1. pristine amorphous Al2O3, full inhibitor layer of aniline (bound by aniline → C6H6N* + H*), surface cell area 1.11 nm², 2.7 molecules nm⁻²: rev-vdW-DF2//r2SCAN+rVV10 (remark: r2SCAN+rVV10 missed its lab check on layers' densities and losses; one patch of a glass that a learned potential made) mean reaction energy per molecule -1.40 eV, reaction energy of putting back the most weakly held molecule -1.20 eV
2. atomic hydrogen adsorbed on the clean (110) facet of W, 0.88 adsorbates per nm²: RPA@PBEsol//r2SCAN+rVV10 (remark: not checked against measurements) adsorption energy (negative if bound) -3.06 eV
3. surface reaction CCH2CH2CCCH2CHC_ads → CCH2CH2C_ads + CCH2CHC_ads on Ir(211) with an O precoverage of 3.7 × 10¹⁴ atoms/cm², surface cell area 1.09 nm²: RPBE//rev-vdW-DF2 (remark: the layer rearranges into a higher form than its reference, and a lower one may exist) activation barrier from the adsorbed reactant 1.02 eV
4. Al2O3 on In3GaZn2O8 (both amorphous), O atom (bonded to 3 Al at 1.79 to 1.82 Å; 5.3 Å into the amorphous Al2O3 from the interface) in a stack: r2SCAN ΔSCF on HSE06 geometries (remark: atoms' shifts narrowly missed their lab check; one small model of the interface; includes this model's interface dipole) core-level O 1s binding-energy shift (relative to the mean line inside the amorphous In3GaZn2O8) 1.02 eV